Simulation summary

[HISS+SOC] wolframite-type gallium orthoniobate, (010) slab, thickness t = 5.6 Å (remark: doubtful: the cells may differ in a second way, such as a distortion that only some of them made, so their differences needn't come from the stated change): calculated energy band gap = 6.2 eV
[rev-vdW-DF2] hexagonal AuCu₂Mg₃Y₃ in P-62m, (10-10) slab, thickness t = 6.4 Å: calculated energy band gap = 0.0 eV
[HSE06] tetragonal InPtRhSc in I-4m2, (100) slab, thickness t = 8.5 Å: calculated energy band gap = 0.0 eV
[HSE06+D3(BJ)] rhombohedral Se₈Sn₃Te in R-3m, freestanding sheet, thickness 1 layer: calculated energy band gap = 0.9 eV
[HSE06] rhombohedral Al₅As₂Sb₃ in R3m: calculated energy band gap = 1.3 eV
[r2SCAN] tetragonal Al₄CuMo in P4/mmm, (101) slab, thickness t = 13.5 Å: calculated energy band gap = 0.0 eV
[r2SCAN] rhombohedral AgPd₄Sn in R3: calculated energy band gap = 0.0 eV
[PBEsol] monoclinic Al₇CoNi₄Pt₂ in Pm: calculated energy band gap = 0.0 eV
[rev-vdW-DF2] monoclinic GeSe₄Sn in P2₁/m, freestanding sheet, thickness 1 layer (remark: doubtful: the gap is so narrow that the bands may be crossed or inverted): calculated energy band gap = 0.1 eV
[HSE06] rhombohedral Au₆Cu₇ in R-3m, (10-11) slab, thickness t = 8.4 Å: calculated energy band gap = 0.0 eV
[HSE12s] monoclinic Mo₂Ti₂V₃ in C2/m: calculated energy band gap = 0.0 eV
[PBEsol] hexagonal Ta₂Ti in P6₃/mmc: calculated energy band gap = 0.0 eV
[HSE06] cotunnite-type manganous fluoride, (010) slab, thickness t = 10.5 Å (remark: not the ground state; doubtful: the cells may differ in a second way, such as a distortion that only some of them made, so their differences needn't come from the stated change): calculated energy band gap = 4.1 eV [experiment: bulk MnF2 (rutile, P42/mnm): band gap 9.0 eV]
[HSE06] monoclinic AuCNS in C2/c: calculated energy band gap = 3.9 eV
[r2SCAN+SOC] orthorhombic Au₂InSn in Pmmn: calculated energy band gap = 0.0 eV
[HSE06] Nb4InC2Bi in P-6m2, (11-20) surface, 6.5 Å film: calculated energy band gap = 0.0 eV
[r2SCAN+SOC] rhombohedral Cu₅Rh in R32, (10-10) slab, thickness t = 7.6 Å: calculated energy band gap = 0.0 eV
[r2SCAN+D3(BJ)] orthorhombic O₁₆Pt₄S₃Se in Imm2: calculated energy band gap = 0.4 eV
[rev-vdW-DF2+U] orthorhombic O₄VW in Pmn2₁: calculated energy band gap = 0.0 eV
[HSE06] monoclinic BiGe₄S₄Sb₃Te₆ in Cm: calculated energy band gap = 0.7 eV
[r2SCAN] monoclinic NO₅Sc₅ in C2/m, (100) slab, thickness t = 14.0 Å: calculated energy band gap = 0.0 eV
[HSE06] monoclinic Hg₃S₃SeTe₂Zn₃ in Cm: calculated energy band gap = 0.9 eV
[HSE06] orthorhombic AuCa₆Pt₅ in Immm: calculated energy band gap = 0.0 eV
[r2SCAN] KLuO2 in P63/mmc: calculated energy band gap = 4.3 eV
[HSE06] orthorhombic NbO₃Sr in Pnma, (100) slab, thickness t = 5.7 Å: calculated energy band gap = 0.0 eV
[r2SCAN] orthorhombic La₂N₃OTa in Immm, (100) slab, thickness t = 5.9 Å: calculated energy band gap = 1.0 eV
[MS1] rhombohedral HgO₃Pb in R-3, (11-20) slab, thickness t = 8.7 Å: calculated energy band gap = 0.2 eV
[PBEsol] tetragonal BaCaSb in P4/nmm, (100) slab, thickness t = 7.4 Å: calculated energy band gap = 0.0 eV
[r2SCAN+rVV10] monoclinic elemental silicon in P2₁/m, (010) slab, 7.7 Å thick hydrogen-passivated film: calculated energy band gap = 2.2 eV [experiment: bulk Si (phase not stated): band gap 1.17 eV (indirect, X valley)]
[HSE06] orthorhombic Ca₂MgPd₂ in Immm, (100) slab, thickness t = 10.8 Å: calculated energy band gap = 0.0 eV
[HSE06] CaScSe₂, (100) thin film, slab thickness ca. 8 Å, Miller indices {110} in the underlying cubic lattice, Sr substitution at the outermost Ca positions: calculated energy band gap = 0.0 eV
[HISS] monoclinic Te₃Ti₂ in C2/m (remark: doubtful): calculated energy band gap = 0.2 eV